r2SCAN+U gives CrAgO4 (space group P4/n) a shear modulus of 13 GPa and a Young's modulus E of 30 GPa.
r2SCAN meta-GGA gives Rh2NdGe2 (space group I4/mmm) an E_f of -0.96 eV/atom.